Simulation summary

Hg3S2Se in No. 156
functional: Stillinger-Weber (force field)
bulk modulus K: 62 GPa

MoNi4 intermetallic in No. 12
functional: r2SCAN meta-GGA
bulk modulus K: 214 GPa

CaLa2Ni4Ga2 intermetallic in No. 12
functional: PET-OMat-S (machine-learned potential)
bulk modulus K: 75 GPa

Fe2NiGa intermetallic in No. 139
functional: PET-OMat-S (machine-learned potential)
bulk modulus K: 145 GPa

In4B4P2Sb5As in No. 42
functional: PET-OMAD-S (machine-learned potential)
bulk modulus K: 72 GPa

Au5Ag2In3 in C2/c
functional: MACE-MPA-0 (machine-learned potential)
bulk modulus K: 74 GPa

Sn2Bi3InSe8 in C2/m
functional: DFT (PBEsol)
bulk modulus K: 36 GPa

nickel platinum silicide (NiPt3Si4) in No. 6
functional: PET-OMat-S (machine-learned potential)
bulk modulus K: 170 GPa

hafnium zirconium niobium nitride (Hf2ZrNbN4) in No. 166
functional: PET-OMat-S (machine-learned potential)
bulk modulus K: 252 GPa

Ti2TaMn intermetallic in No. 123
functional: DFT (PBEsol)
bulk modulus K: 173 GPa

ZnSnBiSb in Cc
functional: PET-OMAD-S (machine-learned potential)
bulk modulus K: 41 GPa

cobalt lead silicide (Co11Pb3Si2) in No. 123
functional: DFT (PBEsol)
bulk modulus K: 176 GPa

Sc4AsTe3 in No. 139
functional: PET-MAD-S 1.6 (machine-learned potential)
bulk modulus K: 65 GPa

chromium germanide (CrGe2) in No. 62
functional: r2SCAN meta-GGA
bulk modulus K: 156 GPa

MgIn2S2Te2 in No. 5
functional: r2SCAN meta-GGA
bulk modulus K: 29 GPa

CrPdAu2 intermetallic in No. 123
functional: DFT (PBEsol)
bulk modulus K: 172 GPa

copper silver gallium selenide (CuAgGa2Se4) in No. 82
functional: HSE06 hybrid DFT
bulk modulus K: 60 GPa

lanthanum rhodium oxide (La3RhO7) in No. 63
functional: DFT (PBEsol)
bulk modulus K: 122 GPa

gallium sulfide (Ga2S5) in No. 87
functional: PET-MAD-S 1.6 (machine-learned potential)
bulk modulus K: 31 GPa

TiTaMo2 intermetallic in No. 63
functional: DFT (PBEsol)
bulk modulus K: 214 GPa

Ba2LaAu intermetallic in No. 99
functional: PET-MAD-S 1.6 (machine-learned potential)
bulk modulus K: 19 GPa

scandium oxide (Sc4O5) in No. 87
functional: MACE-MPA-0 (machine-learned potential)
bulk modulus K: 122 GPa

tantalum gold carbide (Ta4AuC3) in No. 194
functional: PET-OMAD-S (machine-learned potential)
bulk modulus K: 248 GPa

indium gallium selenide (In3GaSe4) in No. 221
functional: GAM
bulk modulus K: 36 GPa